Calculated properties

[scalar-relativistic CCSD(T)] single gas-phase pair of neutral H and Sr atoms, zero of energy at infinitely separated atoms, lowest electronic state obtained (remark: not checked against measurements): pair potential V(r) at r = 0.05 Å = 7320.8 eV, pair potential V(r) at r = 0.07 Å = 4588.7 eV, pair potential V(r) at r = 0.1 Å = 2695.7 eV, pair potential V(r) at r = 0.125 Å = 1879.4 eV, pair potential V(r) at r = 0.15 Å = 1367.5 eV, pair potential V(r) at r = 0.2 Å = 790.2 eV
[scalar-relativistic PBE0] single gas-phase pair of neutral Ge and W atoms, zero of energy at infinitely separated atoms, lowest electronic state obtained (remark: not checked against measurements; lacks spin-orbit coupling, which matters here): pair potential V(r) at r = 1 Å = 178.1 eV, pair potential V(r) at r = 1.1 Å = 112.7 eV, pair potential V(r) at r = 1.2 Å = 71.90 eV, pair potential V(r) at r = 1.3 Å = 46.00 eV, pair potential V(r) at r = 1.4 Å = 28.77 eV, pair potential V(r) at r = 1.5 Å = 17.51 eV
[scalar-relativistic PBE0] single gas-phase pair of neutral Li and Kr atoms, zero of energy at infinitely separated atoms, lowest electronic state obtained (remark: not checked against measurements): pair potential V(r) at r = 2.4 Å = 0.259 eV, pair potential V(r) at r = 2.6 Å = 0.168 eV, pair potential V(r) at r = 2.8 Å = 0.117 eV, pair potential V(r) at r = 3 Å = 0.083 eV, pair potential V(r) at r = 3.25 Å = 0.053 eV
[scalar-relativistic ωB97M-V] single gas-phase pair of neutral Co and Sn atoms, zero of energy at infinitely separated atoms, lowest electronic state obtained (remark: not checked against measurements): pair potential V(r) at r = 0.7 Å = 629.4 eV, pair potential V(r) at r = 0.8 Å = 385.2 eV, pair potential V(r) at r = 0.9 Å = 244.8 eV, pair potential V(r) at r = 1 Å = 156.8 eV, pair potential V(r) at r = 1.1 Å = 100.0 eV, pair potential V(r) at r = 1.2 Å = 63.94 eV
[scalar-relativistic PBE0] single gas-phase pair of neutral Li and Be atoms, zero of energy at infinitely separated atoms, lowest electronic state obtained (remark: not checked against measurements): pair potential V(r) at r = 0.25 Å = 261.6 eV, pair potential V(r) at r = 0.3 Å = 185.7 eV, pair potential V(r) at r = 0.35 Å = 134.4 eV, pair potential V(r) at r = 0.4 Å = 98.85 eV, pair potential V(r) at r = 0.45 Å = 73.77 eV, pair potential V(r) at r = 0.5 Å = 55.89 eV
[scalar-relativistic Hartree-Fock] single gas-phase pair of neutral Be and Cl atoms, zero of energy at infinitely separated atoms, lowest electronic state obtained (remark: not checked against measurements): pair potential V(r) at r = 0.3 Å = 773.2 eV, pair potential V(r) at r = 0.35 Å = 543.9 eV, pair potential V(r) at r = 0.4 Å = 390.6 eV, pair potential V(r) at r = 0.45 Å = 286.9 eV, pair potential V(r) at r = 0.5 Å = 215.7 eV, pair potential V(r) at r = 0.6 Å = 130.9 eV
[scalar-relativistic MP2] single gas-phase pair of neutral Si and Xe atoms, zero of energy at infinitely separated atoms, lowest electronic state obtained (remark: not checked against measurements): pair potential V(r) at r = 2.8 Å = 0.019 eV
[scalar-relativistic LDA] an isolated pair of neutral Ne and Sb atoms, lowest electronic state found, relative to the separate atoms (remark: not checked against measurements): pair potential V(r) at r = 3 Å = 0.014 eV, pair potential V(r) at r = 3.25 Å = -0.019 eV
[scalar-relativistic MP2] single gas-phase pair of neutral B and Mg atoms, zero of energy at infinitely separated atoms, lowest electronic state obtained (remark: not checked against measurements): pair potential V(r) at r = 0.3 Å = 692.1 eV, pair potential V(r) at r = 0.35 Å = 497.3 eV, pair potential V(r) at r = 0.4 Å = 361.0 eV, pair potential V(r) at r = 0.45 Å = 264.8 eV, pair potential V(r) at r = 0.5 Å = 196.8 eV, pair potential V(r) at r = 0.6 Å = 113.6 eV
[scalar-relativistic LDA] single gas-phase pair of neutral Sn and Te atoms, zero of energy at infinitely separated atoms, lowest electronic state obtained (remark: not checked against measurements): pair potential V(r) at r = 2.4 Å = -5.054 eV
[scalar-relativistic MP2] an isolated pair of neutral Ti and Sb atoms, lowest electronic state found, relative to the separate atoms (remark: not checked against measurements; less sure, as one determinant describes the pair poorly): pair potential V(r) at r = 0.45 Å = 2533.3 eV, pair potential V(r) at r = 1.5 Å = 21.84 eV, pair potential V(r) at r = 1.8 Å = 5.302 eV, pair potential V(r) at r = 2 Å = 1.571 eV, pair potential V(r) at r = 2.2 Å = -0.129 eV
[scalar-relativistic CCSD(T)] single gas-phase pair of neutral P and As atoms, zero of energy at infinitely separated atoms, lowest electronic state obtained (remark: not checked against measurements): pair potential V(r) at r = 1.1 Å = 53.00 eV, pair potential V(r) at r = 1.2 Å = 33.58 eV, pair potential V(r) at r = 1.3 Å = 20.02 eV, pair potential V(r) at r = 1.4 Å = 10.71 eV, pair potential V(r) at r = 1.5 Å = 4.514 eV, pair potential V(r) at r = 1.6 Å = 0.534 eV
[scalar-relativistic CCSD(T)] an isolated pair of neutral Zn and Rh atoms, lowest electronic state found, relative to the separate atoms (remark: not checked against measurements): pair potential V(r) at r = 2.2 Å = -0.861 eV
[scalar-relativistic Hartree-Fock] single gas-phase pair of neutral Ru and In atoms, zero of energy at infinitely separated atoms, lowest electronic state obtained (remark: not checked against measurements): pair potential V(r) at r = 1.4 Å = 48.23 eV, pair potential V(r) at r = 1.5 Å = 32.85 eV, pair potential V(r) at r = 1.6 Å = 21.83 eV, pair potential V(r) at r = 1.8 Å = 9.663 eV, pair potential V(r) at r = 2 Å = 4.123 eV, pair potential V(r) at r = 2.2 Å = 1.622 eV
[scalar-relativistic LDA] an isolated pair of neutral Cd atoms, lowest electronic state found, relative to the separate atoms (remark: not checked against measurements): pair potential V(r) at r = 0.8 Å = 637.6 eV, pair potential V(r) at r = 0.9 Å = 402.3 eV, pair potential V(r) at r = 1 Å = 260.4 eV, pair potential V(r) at r = 1.1 Å = 171.1 eV, pair potential V(r) at r = 1.2 Å = 113.2 eV, pair potential V(r) at r = 1.3 Å = 74.63 eV
[scalar-relativistic r2SCAN] single gas-phase pair of neutral Cr and Ag atoms, zero of energy at infinitely separated atoms, lowest electronic state obtained (remark: not checked against measurements): pair potential V(r) at r = 0.6 Å = 1017.2 eV, pair potential V(r) at r = 0.7 Å = 563.7 eV, pair potential V(r) at r = 0.8 Å = 328.9 eV, pair potential V(r) at r = 0.9 Å = 201.1 eV, pair potential V(r) at r = 1 Å = 127.0 eV, pair potential V(r) at r = 1.1 Å = 81.97 eV